DFT results

[r2SCAN + spin-orbit coupling] monoclinic TiLi2O3, holes: 300 K Seebeck coefficient when doped to 1e+18 carriers per cubic centimeter = 709 μV/K, 300 K Seebeck coefficient when doped to 1e+19 carriers per cubic centimeter = 511 μV/K, 300 K Seebeck coefficient when doped to 1e+20 carriers per cubic centimeter = 314 μV/K, 300 K Seebeck coefficient when doped to 1e+21 carriers per cubic centimeter = 132 μV/K
[r²SCAN] high boracite (Mg3B7O13Cl) (remark: has imaginary modes): wavenumber of the most imaginary phonon mode = -111 cm^-1, ω_max = 1300 cm^-1, highest zone-center longitudinal optical phonon frequency = 1277 cm^-1
[GGA-PBEsol] tetragonal intermetallic MnSn2 (space group I4/mcm, no. 140): electron-phonon resistivity at 300 K = 57.0 micro-ohm cm
[HSE06] orthorhombic ZnNa2Si2O6 (space group Fdd2, no. 43): high-frequency dielectric constant = 2.43, RI = 1.56, birefringence Δn = 0.005, below-gap reflectance = 0.048, αel = 10.8 Å³ per formula unit
[HSE06 + spin-orbit coupling] monoclinic barium gallium antimonide (Ba3Ga2Sb4) (space group C2/m, no. 12): intrinsic carrier conc. (T = 300 K) = 1.5e+20 cm^-3, intrinsic carrier conc. (T = 600 K) = 1.8e+20 cm^-3, intrinsic carrier conc. (T = 900 K) = 2.4e+20 cm^-3
[r2SCAN + spin-orbit coupling] tetragonal Y3Si6N11 (space group P4bm, no. 100), holes: 300 K Seebeck coefficient when doped to 1e+18 carriers per cubic centimeter = 574 μV/K, 300 K Seebeck coefficient when doped to 1e+19 carriers per cubic centimeter = 378 μV/K, 300 K Seebeck coefficient when doped to 1e+20 carriers per cubic centimeter = 191 μV/K, 300 K Seebeck coefficient when doped to 1e+21 carriers per cubic centimeter = 52 μV/K
[r2SCAN+U] monoclinic manganese vanadium fluoride (MnVF5) (space group C2/c, no. 15): dω/dP of the highest-frequency phonon = 8.4 cm-1/GPa, Gruneisen parameter of the highest phonon mode = 1.21, bulk modulus = 87 GPa
[r2SCAN+U+rVV10 and HSE06] tetragonal cesium nickel oxide (Cs2NiO2) (space group I4/mmm, no. 139): highest infrared-active longitudinal optical mode frequency = 891 cm^-1